Simulation summary

[GGA-PBEsol] GaScO3 (space group No. 160), at the lattice parameters of GaAlO3: lowest optical phonon at the zone centre (negative if imaginary) = 97.67 cm⁻¹, mean electronic relative permittivity = 4.641, long-wavelength refractive index (mean over directions) = 2.154, birefringence (extraordinary less ordinary index) = -0.057
[HSE06@PBE] Rb4MoS4 (space group No. 215), +2.4% [110]/[001] shear strain: net moment = 0.2 μB/atom
[HSE] CsGeSbI6 (space group No. 149): elastic constant C33 = 9.30 GPa, elastic constant C44 = 3.50 GPa, Poisson's ratio (Hill average) = 0.327, longitudinal speed of sound in a polycrystal = 1.874 km/s, transverse speed of sound in a polycrystal = 0.951 km/s, elastic Debye temperature = 85.60 K
[PET-OMat-S (machine-learned potential)] Pb7SSe4Te2 (space group R-3m): bulk modulus = 44 GPa